First-principles data

According to HSE, a peroxide center from intrinsic hole trapping (q = +2) in InGaZnO4 quenched to the amorphous state at 3 K/ps (on atoms within a few Å of an O site at the top of the valence band, originally bonded to Ga at 1.82 Å, Zn at 1.89 Å, Zn at 1.90 Å) (remark: a learned potential made the glass; not checked against measurements, and a related check on crystals missed; one site in one model) has a (2+/0) transition level below the conduction band of 1.73 eV and a (2+/0) transition level above the valence band of 1.00 eV.